Compound  Symmetry  Case  Theory  Remark  Result
Y2Se3  C2/m  -  PET-OMat-S (machine-learned potential)  without LO-TO splitting  highest zone-center phonon 214 cm⁻¹
La2Ru2GeSi  P4mm  at 4 GPa  HSE06  -  calculated band gap 0.00 eV